First-principles data

With optB88-vdW//r2SCAN+rVV10, we obtain for the reaction MoCl5 → MoCl4* + Cl* on aminated m-HfO₂(001) with 3.8 bridging NH₂/nm² and 3.8 bridging OH/nm² (1.06 nm² of surface per supercell) (remark: not checked against measurements; the slab has a lower form) an energy change of reaction from isolated reactants to adsorbed products of -1.73 eV.

With rev-vdW-DF2//r2SCAN+rVV10, we obtain for the reaction C3H7O* + H2 → iPrOH + H* at a full inhibitor layer of isopropanol (bound by iPrOH → C3H7O* + ½ H2; 4.0 per nm²) on clean (110) facet of W (1.48 nm² of surface per supercell) (remark: r2SCAN+rVV10 missed its lab check on layers' densities and losses) an energy change of reaction from isolated reactants to adsorbed products of 0.25 eV, an overall reaction energy, separated reactants to separated products of 0.68 eV and a byproduct desorption energy, E_des of 0.43 eV.

With optB88-vdW//r2SCAN+rVV10, we obtain for the reaction O-[C3H9Si]* + Al(iBu)3 → O-Al(iBu)2* + [C3H9Si]iBu (Al(iBu)3 = triisobutylaluminium) at a full inhibitor layer of (dimethylamino)trimethylsilane (bound by SiMe3(NMe2) + H* → SiC3H9* + C2H7N; 2.8 per nm²) on amorphous SiO₂ with 4.1 OH/nm² (1.45 nm² of surface per supercell) (remark: not checked against measurements; one patch of a glass that a learned potential made; the slab has a lower form) an energy change of reaction from isolated reactants to adsorbed products of -0.98 eV and an overall reaction energy, separated reactants to separated products of -0.68 eV.

With rev-vdW-DF2//r2SCAN+rVV10, we obtain for the reaction Ru(tmm)(CO)3 → Ru(CO)3* + tmm* (Ru(tmm)(CO)3 = tricarbonyl(trimethylenemethane)ruthenium) on Mo(110), with half a layer of O in threefold hollows (2×1) (1.12 nm² cell) (remark: not checked against measurements) a reaction energy with the products still adsorbed and the surface annealed, referenced to the separated reactants of -0.83 eV.

With rev-vdW-DF2//r2SCAN+rVV10, we obtain for the reaction O-H* + Ru(dmbd)(CO)3 → O-Ru(CO)3(dmbd·H)* (Ru(dmbd)(CO)3 = tricarbonyl(2,3-dimethylbutadiene)ruthenium) on hydroxylated wz-ZnO(0001) slab with a bridging OH surface density of 5.6 nm⁻² (1.08 nm² of surface per supercell) (remark: not checked against measurements; the polar slab has an unscreened field) a reaction energy with the products still adsorbed and the surface annealed, referenced to the separated reactants of -0.70 eV.

Calculations on the reaction Hf(NMe2)4 → C8H23HfN4* + H* (by C-H scission; Hf(NMe2)4 = tetrakis(dimethylamido)hafnium) on clean RuO₂ (110) facet (1.18 nm² of surface per supercell) with RPBE//r2SCAN+rVV10 (remark: not checked against measurements; its electronic state is in doubt; r2SCAN+rVV10's magnetism here may be an artefact) yield an energy change of reaction from isolated reactants to adsorbed products of -0.30 eV.

Calculations on the reaction MoCl5 → MoCl4* + Cl* at a full inhibitor layer of trimethoxy(propyl)silane (bound by Si(nPr)(OMe)3 + H* → SiC5H13O2* + CH4O; 1.6 per nm²) on amorphous Ta₂O₅ with 4.7 OH/nm² (1.27 nm² of surface per supercell) with rev-vdW-DF2//r2SCAN+rVV10 (remark: not checked against measurements; in the adsorbed product the ligand only bridges to the surface; one patch of a glass that a learned potential made; the slab has a lower form) yield an energy change of reaction from isolated reactants to adsorbed products of -1.01 eV.

With r2SCAN+rVV10, we obtain for the reaction Ru(EtCp)2 → C14H17Ru* + H* (by C-H scission; Ru(EtCp)2 = bis(ethylcyclopentadienyl)ruthenium) at a full inhibitor layer of 3-hexyne (bound by hexyne + H* → C6H11*; 2.7 per nm²) on a-MoO₃ surface (4.1 OH nm⁻²) representing the native oxide of molybdenum (1.46 nm² of surface per supercell) (remark: not checked against measurements; one patch of a glass that a learned potential made) an energy change of reaction from isolated reactants to adsorbed products of -0.19 eV.

Calculations on the reaction HfCl4 → HfCl3* + Cl* at a full inhibitor layer of acetone (bound by acetone → C3H5O* + ½ H2; 4.4 per nm²) on clean (0001) facet of Ru (1.57 nm² of surface per supercell) with rev-vdW-DF2//r2SCAN+rVV10 (remark: not checked against measurements; the inhibitors move aside, over an unknown barrier) yield an energy change of reaction from isolated reactants to adsorbed products of -1.05 eV.

With HSE06-D3(BJ)//r2SCAN+rVV10, we obtain for the reaction Ru(C5H5)Et(CO)2* + H2 → RuH(C5H5)(CO)2* + C2H6 on amorphous Si3N4 with 4.3 NH2 and 4.3 NH per nm², carrying the product of RuCpEt(CO)2 → RuC9H10O2* (with new covalent bonds) (1.16 nm² cell) (remark: not checked against measurements; its edge-sharing tetrahedra may be unusually reactive; one patch of a glass that a learned potential made; the reference surface relaxed to a lower form; the slab has a lower form) an energy change of reaction from isolated reactants to adsorbed products of 1.37 eV, an overall reaction energy, separated reactants to separated products of 1.83 eV, an energy of the separated products relative to the separated reactants, with surface annealing of -0.86 eV and a byproduct desorption energy, E_des of 0.46 eV.

With rev-vdW-DF2//r2SCAN+rVV10, we obtain for the reaction Mn(iPr-amd)2 → Mn(iPr-amd)* + iPr-amd* (Mn(iPr-amd)2 = bis(N,N'-diisopropylacetamidinato)manganese) on bare Cu(111) (1.48 nm² cell) (remark: not checked against measurements) an energy change of reaction from isolated reactants to adsorbed products of -1.96 eV.

With HSE06-D3(BJ)//r2SCAN+rVV10, we obtain for the reaction Ru(cymene)(chd·H)* + H2 → Ru(chd·H)(H2)* + cymene (with the co-reactant's H-H bond parted) on AlN(0001), with NH2 on three in four of the top Al atoms and NH3 on the rest, carrying the product of N-H* + Ru(cymene)(chd) → N-Ru(cymene)(chd·H)* (1.00 nm² of surface per supercell) (remark: not checked against measurements; the polar slab has an unscreened field; the precursor's own reaction is doubtful; the reference surface relaxed to a lower form) an energy change of reaction from isolated reactants to adsorbed products of -1.26 eV, an overall reaction energy, separated reactants to separated products of -0.47 eV and a byproduct desorption energy, E_des of 0.78 eV.

With HSE06-D3(BJ)//r2SCAN+rVV10, we obtain for the reaction C3H9Si* + H2O → C3H10OSi + H* at a full inhibitor layer of (dimethylamino)trimethylsilane (bound by SiMe3(NMe2) + H* → SiC3H9* + C2H7N; 2.8 per nm²) on wurtzite CoO(0001) with 5.7 bridging OH per nm² (a model of native cobalt oxide) (1.40 nm² of surface per supercell) (remark: r2SCAN+rVV10 missed its lab check on layers' densities and losses) an energy change of reaction from isolated reactants to adsorbed products of 0.05 eV, an overall reaction energy, separated reactants to separated products of 0.84 eV and a byproduct desorption energy, E_des of 0.79 eV.

With HSE06-D3(BJ)//r2SCAN+rVV10, we obtain for the reaction O-H* + HfCp(NMe2)3 → O-Hf(NMe2)3* + CpH (HfCp(NMe2)3 = (cyclopentadienyl)tris(dimethylamido)hafnium) on Si(100)-(2×1), with one OH and one H on each dimer, and every OH on the same side of the row (1.18 nm² cell) (remark: not checked against measurements) an energy change of reaction from isolated reactants to adsorbed products of -0.70 eV, an overall reaction energy, separated reactants to separated products of -0.79 eV, an energy of the separated products relative to the separated reactants, with surface annealing of -0.89 eV and a byproduct desorption energy, E_des of -0.09 eV.

With optB88-vdW//r2SCAN+rVV10, we obtain for the reaction Mo(CO)6 → Mo(CO)5* + CO* at a full inhibitor layer of bis(dimethylamino)dimethylsilane (bound by SiMe2(NMe2)2 → SiC4H12N* + C2H6N*; 1.1 per nm²) on clean TiN (100) facet (1.78 nm² of surface per supercell) (remark: not checked against measurements) an energy change of reaction from isolated reactants to adsorbed products of -0.40 eV.

With optB88-vdW//r2SCAN+rVV10, we obtain for the reaction O-H* + MoO2Cl2 → O-MoO2Cl* + HCl at a full inhibitor layer of trimethoxy(propyl)silane (bound by Si(nPr)(OMe)3 + H* → SiC5H13O2* + CH4O; 2.0 per nm²), less one molecule per cell, on a-WO₃ surface (4.1 OH nm⁻²) representing the native oxide of tungsten (1.46 nm² of surface per supercell) (remark: not checked against measurements; one patch of a glass that a learned potential made) an energy change of reaction from isolated reactants to adsorbed products of -0.61 eV.

With rev-vdW-DF2//r2SCAN+rVV10, we obtain for the reaction Ru(tmm)(CO)3 → C7H5O3Ru* + H* (by C-H scission, on the surface's metal atoms; Ru(tmm)(CO)3 = tricarbonyl(trimethylenemethane)ruthenium) on β-Mo₂N-type W₂N(001), tetragonal, bare (1.46 nm² of surface per supercell) (remark: not checked against measurements; its electronic state is in doubt; the slab has a lower form) a reaction energy with the products still adsorbed and the surface annealed, referenced to the separated reactants of -4.51 eV.

With r2SCAN+rVV10, we obtain for the reaction Cl* + PH2(tBu) → PH(tBu)* + HCl (PH2(tBu) = (tert-butyl)phosphine) on Si0.5Ge0.5(100)-(2×1), with one Cl on each dimer atom (1.22 nm² cell) (remark: not checked against measurements; one random arrangement of the alloy; the gaseous product is hardly bound there) an energy change of reaction from isolated reactants to adsorbed products of 0.38 eV.

With optB88-vdW//r2SCAN+rVV10, we obtain for the reaction HfCl4 → HfCl3* + Cl* at a full inhibitor layer of butylphosphonic acid (bound by BuPO3H2 → PC4H10O3* + ½ H2; 5.4 per nm²), less one molecule per cell, on clean (0001) facet of Co (1.47 nm² of surface per supercell) (remark: not checked against measurements; the inhibitors move aside, over an unknown barrier) an energy change of reaction from isolated reactants to adsorbed products of -0.65 eV.

Calculations on the reaction O-H* + GaCl3 → O-GaCl2* + HCl at a full inhibitor layer of aniline (bound by aniline + OH* → C6H6N* + H2O; 4.5 per nm²) on amorphous Al₂O₃ with 7.2 OH/nm² (1.11 nm² of surface per supercell) with rev-vdW-DF2//r2SCAN+rVV10 (remark: not checked against measurements; one patch of a glass that a learned potential made; the slab has a lower form) yield an energy change of reaction from isolated reactants to adsorbed products of 0.30 eV and an overall reaction energy, separated reactants to separated products of -0.16 eV.

Calculations on the reaction [C4H9O3P]H* + HfCl4 → [C4H9O3P]HfCl3* + HCl at a full inhibitor layer of butylphosphonic acid (bound by BuPO3H2 → PC4H10O3* + ½ H2; 4.8 per nm²) on clean (111) facet of Pt (1.67 nm² of surface per supercell) with optB88-vdW//r2SCAN+rVV10 (remark: not checked against measurements) yield an overall reaction energy, separated reactants to separated products of -0.12 eV.

Calculations on the reaction Hf(OiPr)4 → Hf(OiPr)3* + OiPr* (Hf(OiPr)4 = tetraisopropoxohafnium) on distorted bare cubic TaN(100) surface (1.54 nm² of surface per supercell) with r2SCAN+rVV10 (remark: not checked against measurements; a structure isn't fully relaxed; the ideal slab's distortion is peculiar to this cell) yield an energy change of reaction from isolated reactants to adsorbed products of -4.11 eV.